DFT results

MnS2 in P-3m1, No. 164 | DFT (LDA) | magnetic moment per atom: 0.78 μB/atom
Ga2PtNiMo12 in Fm-3, No. 202 | DFT-r2SCAN | D_calc: 10.66 g/cm^3 | average nearest-neighbor distance: 2.526 Å | a: 9.875 Å | average distance from Pt to its 12 nearest neighbors: 2.798 Å | average distance from Ni to its 12 nearest neighbors: 2.732 Å
Pt12InSn3 in P4/mmm, Pd substituting for Pt (site 1 of 5), 1 in 24 | r²SCAN+rVV10 | mean density of states in a window of roughly ±0.4 eV centred on E_F: 0.409 states/eV per atom
W2NbS3Te3 in Cm, No. 8, arsenic dopant on a sulfur site (As(S)) (site 2 of 3), 1-in-9 replacement | r²SCAN+rVV10 | a: 13.64 Å | b: 3.429 Å | c-axis length: 10.47 Å | average nearest-neighbor distance at the 3-coordinate dopant site: 2.597 Å | volumetric strain based on volume per atom: -0.204 %
Hf7TiIr4 in Imma, middle pair | PET-OMAD-S (machine-learned potential) (remark: doubtful: the cells may differ in a second way, such as a distortion that only some of them made, so their differences needn't come from the stated change) | E_int of the pair (< 0 for attraction): -0.059 eV
Zr3PdNi3P4 in Pm | optPBE-vdW | mean density of states in a window of roughly ±0.4 eV centred on E_F: 0.364 states/eV per atom
TiO2(B) in C2/m, Se substituting for O (site 2 of 4), 1 in 24 | SG4 | calculated largest E_g near the Fermi energy: 1.120 eV | calculated E_gap (HOMO-LUMO): 1.120 eV [experimental value: TiO2 (TiO2 (B), C2/m): band gap 3.0 eV (n-type)]
(001) K2TeSe3 surface in P2_1/c, No. 14, d_slab = 18.8 Å | PET-OMAD-S (machine-learned potential) | surface formation energy: 0.11 J m-2
(10-10) PtPdGe surface in P6_3mc, No. 186, d_slab = 7.1 Å | DFT-PBEsol | calculated bandgap: 0.00 eV
(110) CaSr3S4 surface in P4/mmm, No. 123, d_slab = 14.7 Å | r²SCAN+D3(BJ)-ATM | ionisation energy: 4.78 eV
Pt2La3Si4 in C2/m, No. 12, neutral silicon self-interstitial (Si(i)), pure-element reservoirs, 27-atom supercell | DFT-r2SCAN | defect formation energy: 1.73 eV
(001) Nb2O2F3 surface in C2/c, No. 15, d_slab = 8.1 Å | SOGGA | work function φ: 3.84 eV
(101) Y2Ba3O6 surface in I4/mmm, No. 139, d_slab = 12.8 Å | DFT-r2SCAN | average nearest-neighbor distance: 2.279 Å | film thickness measured between the outermost atomic centers: 12.16 Å | minimum atomic pair distance r_min: 2.102 Å
(100) AlCuFe surface in P4/nmm, No. 129, d_slab = 4.4 Å | DFT-PBEsol | surface formation energy: 2.29 J m-2
Al2Sr3P4 in C2/c, No. 15, titanium dopant on an aluminum site (Ti(Al)), 25% Ti-doped | DFT-HSE06 (remark: doubtful) | calculated largest E_g near the Fermi energy: 1.003 eV
(110) Ni4IrSc5 surface in P4/mmm, No. 123, d_slab = 6.6 Å | PET-OMat-S (machine-learned potential) | surface formation energy: 1.33 J m-2
Au2Ca3Sr4 in C2/m, No. 12, neutral vacancy on the strontium sublattice (V(Sr)) (15-fold site), pure-element reservoirs, 27-atom supercell | PET-OMat-S (machine-learned potential) | defect formation energy: 0.85 eV
Cu3MoSe4 in P-43m, No. 215, phosphorus dopant on a selenium site (P(Se)), 1-in-16 replacement | BEEF-vdW | mean density of states in a window of roughly ±0.4 eV centred on E_F: 0.654 states/eV per atom
Au8In in I4/mmm | DFT-r2SCAN | D_calc: 17.43 g/cm^3 | average nearest-neighbor distance: 2.929 Å | a: 8.794 Å | c-axis length: 4.167 Å | average distance from Au to its 12 nearest neighbors: 2.936 Å
W2YLiO8 in P2/c, No. 13, sulfur dopant on an oxygen site (S(O)) (site 3 of 4), 3.12% S-doped | AM05 | calculated largest E_g near the Fermi energy: 2.516 eV | calculated E_gap (HOMO-LUMO): 2.516 eV
Cr3HfGe2 in P6_3/mmc, No. 194, neutral carbon interstitial (C(i)), cell size N_atoms = 36 | DFT-PBEsol (remark: doubtful) | mean density of states in a window of roughly ±0.4 eV centred on E_F: 0.738 states/eV per atom | spin polarisation in the vicinity of the Fermi level: -43.12 % | cell spin magnetic moment: 8.087 Bohr magnetons | maximum local spin moment: 1.317 Bohr magnetons
Co2Te2ClBr in Pmm2, No. 25, nanosheet, 1L | r²SCAN+rVV10 | magnetic moment per atom: 0.04 μB/atom
Ta3V3Pt2 in R32 | AM05 (remark: doubtful: it includes the strain energy of another functional's geometry) | E_f: -0.42 eV per atom
wolframite-type InVO4 in P2/c, H substituting for O (4-fold site), 1 in 32 | DFT-HSE06 | average nearest-neighbor distance at the 4-coordinate dopant site: 2.151 Å
Co6TiSi6 in P6/mmm, No. 191 | MACE-MPA-0 (machine-learned potential) | G_VRH: 103.1 GPa | Hill Young's modulus E_H: 263.2 GPa | stiffness matrix element C11: 317.8 GPa | stiffness matrix element C12: 117.6 GPa | stiffness matrix element C13: 116.0 GPa | stiffness matrix element C33: 447.3 GPa
YPd4Au3 in Pmma, Cd substituting for Pd (site 1 of 2), 1 in 16 | optPBE-vdW (remark: doubtful: it includes the strain energy of another functional's geometry) | ΔE_sub: 0.18 eV
V2Se3 in Cm, No. 8 | MACE-MPA-0 (machine-learned potential) | G_VRH: 21.88 GPa | Hill Young's modulus E_H: 52.71 GPa | Poisson's ratio ν_H in the Hill approximation: 0.205 | longitudinal acoustic velocity (polycrystalline average): 3.263 km/s | v_t (polycrystal): 1.988 km/s | Debye temperature from elastic constants: 239.6 K
(010) Cd2P3I surface in C2/c, No. 15, d_slab = 9.3 Å | optB86b-vdW | ionisation energy: 4.63 eV
Ir2PdGa3 in P4/mmm, (101) surface, 11.2 Å film | MACE-MPA-0 (machine-learned potential) | surface formation energy: 1.50 J m-2
NiMoB2 in Pnma, No. 62, neutral nickel-on-molybdenum antisite defect (Ni(Mo)), pure-element reservoirs, 32-atom supercell | DFT-PBEsol | defect formation energy: 2.09 eV
HgLi2SiSe4 in I-42m, No. 121 | DFT-HSE06 | a: 5.756 Å | c-axis length: 11.59 Å | D_calc: 4.832 g/cm^3 | average nearest-neighbor distance: 2.393 Å | minimum atomic pair distance r_min: 2.280 Å
AuNiPd2 in P4/mmm, No. 123, mercury dopant on a gold site (Hg(Au)), 1-in-8 replacement | r²SCAN-L (remark: doubtful: the average over energy may be far from the value at the Fermi level itself, and can even change the other way) | spin polarisation in the vicinity of the Fermi level: -55.92 %